When a neutral Y-on-Sc antisite in YScB4 in P6/mmm (24-atom cell) is calculated with rev-vdW-DF2, the density of states within about 0.4 eV of the Fermi level is 0.323 states/eV per atom.
When NiBaGe in Pnma is calculated with optB88-vdW, the density of states within about 0.4 eV of the Fermi level is 0.621 states/eV per atom.
We ran rMS-RPBEl on neutral antisite bismuth on the platinum sublattice (BiPt) (11-fold site) in Pt5SiBi in P4/mmm (28-atom cell) and found that its density of states within about 0.4 eV of the Fermi level is 0.444 states/eV per atom.
When molybdenum mononitride in Pm-3m is calculated with MS-B86bl, the density of states within about 0.4 eV of the Fermi level is 0.359 states/eV per atom.
We ran r2SCAN+rVV10 on tin replacing nickel (SnNi) in CrB-type nickel monoboride (1 in 12) and found that its density of states within about 0.4 eV of the Fermi level is 0.400 states/eV per atom.
When gamma′-Co3Ta is calculated with GGA-PBEsol, the density of states within about 0.4 eV of the Fermi level is 1.069 states/eV per atom.
We ran r2SCAN+SOC on In2RuZr6 in P-62m and found that its density of states within about 0.4 eV of the Fermi level is 1.046 states/eV per atom.
We ran HSE on CrCu2Cs2Te4 in C2/m and found that its density of states within about 0.4 eV of the Fermi level is 0.276 states/eV per atom, its spin polarisation near the Fermi level is 13.19 % and its largest spin moment on one atom is 3.469 μB.
When germanium replacing silicon (GeSi) in anticotunnite magnesium silicide (1 in 16) is calculated with LDA, the density of states within about 0.4 eV of the Fermi level is 0.233 states/eV per atom.
We ran HISS on CaRuCoSi2 in I-4m2 and found that its density of states within about 0.4 eV of the Fermi level is 0.337 states/eV per atom.
We ran GGA-PBEsol on magnesium replacing vanadium (Mg_V) in MAX-phase GaV2C (1 in 16) and found that its density of states within about 0.4 eV of the Fermi level is 0.538 states/eV per atom.
When V2Ta2N3 in Fmmm is calculated with BEEF-vdW, the density of states within about 0.4 eV of the Fermi level is 0.583 states/eV per atom.
We ran LDA+SOC on sodium replacing calcium (NaCa) in Al2LaCaSi2 in P-3m1 (1 in 4) and found that its density of states within about 0.4 eV of the Fermi level is 0.445 states/eV per atom.
When CoMnSb in Fm-3m is calculated with LDA, the density of states within about 0.4 eV of the Fermi level is 0.581 states/eV per atom, the spin polarisation near the Fermi level is -6.68 % and the largest spin moment on one atom is 3.378 μB.
We ran r²SCAN on calcium replacing sodium (CaNa) (site 1 of 2) in PbAgNa2Cl6 in R3 (1 in 8) and found that its density of states within about 0.4 eV of the Fermi level is 0.296 states/eV per atom.
When a neutral Sr-on-Ca antisite in Sr3Ca2Sb3 in P63/mcm (32-atom cell) is calculated with r²SCAN, the density of states within about 0.4 eV of the Fermi level is 0.282 states/eV per atom.
When Ni8Ta5 in R-3m is calculated with r2SCAN+rVV10, the density of states within about 0.4 eV of the Fermi level is 0.751 states/eV per atom.
When Ti substituting for Zr in MgSc2Zr in P4/mmm (1 in 8) is calculated with OFR2, the density of states within about 0.4 eV of the Fermi level is 1.085 states/eV per atom.
When Ga2Cu3Y in P63/mmc is calculated with GGA-PBEsol, the density of states within about 0.4 eV of the Fermi level is 0.436 states/eV per atom, the shear modulus (Hill average) is 41.21 GPa, the Young's modulus (Hill average) is 109.6 GPa, the elastic constant C11 is 184.4 GPa, the elastic constant C12 is 110.8 GPa and the elastic constant C13 is 60.87 GPa.
When PtNiS2 in I4122 is calculated with r²SCAN, the density of states within about 0.4 eV of the Fermi level is 0.363 states/eV per atom and the energy of mixing from PtS and NiS in the P42/mmc structure is 13.37 meV/atom.
When La4Pd2Sn5 in C2/m is calculated with vdW-DF-C09, the density of states within about 0.4 eV of the Fermi level is 0.535 states/eV per atom.
We ran HSE on ZnCoO2 in Pc and found that its density of states within about 0.4 eV of the Fermi level is 0.000 states/eV per atom and its largest spin moment on one atom is 2.437 μB.
We ran r²SCAN on a neutral calcium vacancy defect (VCa) in AuIr3Ca2Ge4 in P-4m2 (40-atom cell) and found that its density of states within about 0.4 eV of the Fermi level is 0.533 states/eV per atom.
When a neutral N vacancy (site 1 of 4) in GaAl2N2As in P3m1 (48-atom cell) is calculated with HSE, the density of states within about 0.4 eV of the Fermi level is 0.103 states/eV per atom.
When platinum replacing aluminum (PtAl) (site 1 of 3) in h-Al2Ti (1 in 24) is calculated with HSE12s, the density of states within about 0.4 eV of the Fermi level is 0.353 states/eV per atom.
When a neutral Pd-on-Cu antisite (site 3 of 4) in Sc3PdCu8 in P3m1 (36-atom cell) is calculated with r2SCAN+SOC, the density of states within about 0.4 eV of the Fermi level is 0.567 states/eV per atom.
When Zn6Zr5Y in Immm is calculated with r²SCAN, the density of states within about 0.4 eV of the Fermi level is 0.633 states/eV per atom.
We ran HSE on neutral antisite titanium on the indium sublattice (TiIn) in InTi3 in Pm-3m (32-atom cell) and found that its density of states within about 0.4 eV of the Fermi level is 0.887 states/eV per atom.
We ran r²SCAN on AuCu3-type Pb3U (remark: not the ground state) and found that its density of states within about 0.4 eV of the Fermi level is 1.355 states/eV per atom, its spin polarisation near the Fermi level is 58.70 % and its largest spin moment on one atom is 2.748 μB. Experiment gives Pb3U (Pm-3m) an ordered moment of 1.7 μB (AuCu3 type, for U, neutron diffraction or Mössbauer).
We ran r²SCAN on a neutral nickel vacancy defect (VNi) (next to 10 Co, 1 Ni and 1 Pd) in Ni2Pd3Co11 in Pm (32-atom cell) and found that its density of states within about 0.4 eV of the Fermi level is 0.834 states/eV per atom, its spin polarisation near the Fermi level is -69.03 %, its net spin moment of the cell is 45.67 μB and its largest spin moment on one atom is 2.098 μB.
When a neutral copper vacancy defect (VCu) (next to 10 Cu and 2 Rh) in Cu5Rh in R32 (24-atom cell) is calculated with r²SCAN, the density of states within about 0.4 eV of the Fermi level is 0.511 states/eV per atom.
We ran r2SCAN-L on Ti2NbSi2 in P4/mbm and found that its density of states within about 0.4 eV of the Fermi level is 0.517 states/eV per atom.